We ran HSE06 on a (100)-oriented surface of Au3In8Pd2 (#65) (thickness t = 9.2 Å) (remark: doubtful) and found that its E_vac − EF is 4.04 eV.
We ran r²SCAN on a (100)-oriented surface of AuGeLaZn2 (#107) (thickness t = 6.3 Å) (remark: doubtful: the cell's symmetry or starting geometry may have kept it from a lower structure) and found that its E_vac − EF is 3.86 eV.
When a (100)-oriented surface of PtRh2Ru (#139) (thickness t = 3.8 Å) is calculated with optB86b-vdW, the E_vac − EF is 5.52 eV.
We ran LDA on a (110)-oriented surface of AlCa4Zn (#123) (thickness t = 5.2 Å) and found that its E_vac − EF is 3.00 eV.
When the (11-20) surface of Sc3O (P6322) (13.9 Å film) is calculated with LDA, the E_vac − EF is 2.32 eV.
When a (001)-oriented surface of CuInSe3Sr (#11) (thickness t = 17.0 Å) is calculated with PBEsol, the E_vac − EF is 5.04 eV.
We ran HSEsol on a (100)-oriented surface of Ni8Pt (#139) (thickness t = 15.0 Å) (remark: doubtful: the cells may be in different spin or electronic states, so their differences needn't come from the stated change) and found that its E_vac − EF is 4.27 eV.
When a (11-20)-oriented surface of N2ScZr (#166) (thickness t = 6.4 Å) is calculated with HSE06, the E_vac − EF is 2.58 eV.
When the (101) surface of Nb2Ni (I4/mcm) (11.4 Å film) is calculated with vdW-DF3-opt1, the E_vac − EF is 4.34 eV.
When a (11-20)-oriented surface of MoO2Sc (#166) (thickness t = 7.6 Å) is calculated with vdW-DF-cx, the E_vac − EF is 2.00 eV.
When a (010)-oriented surface of C2TaZr (#12) (thickness t = 6.4 Å) is calculated with PBEsol, the E_vac − EF is 3.80 eV.
When a (100)-oriented surface of AgCu2Mg (#139) (thickness t = 9.6 Å) is calculated with r²SCAN (remark: doubtful: the k-mesh, or the interpolation on it, may be too coarse), the E_vac − EF is 3.91 eV.
We ran r2SCAN+SOC on a (11-20)-oriented surface of AlCNNb (#156) (thickness t = 4.8 Å) and found that its E_vac − EF is 3.45 eV.
We ran SOGGA on a (100)-oriented surface of LaMgPd2Zn (#119) (thickness t = 8.0 Å) and found that its E_vac − EF is 3.61 eV.
When a (10-10)-oriented surface of Ga3Hf3NiRh2 (#189) (thickness t = 18.4 Å) is calculated with HSE12s, the E_vac − EF is 4.00 eV.
We ran r2SCAN+SOC on a (110)-oriented surface of CuPtZr4 (#123) (thickness t = 4.6 Å) and found that its E_vac − EF is 3.82 eV.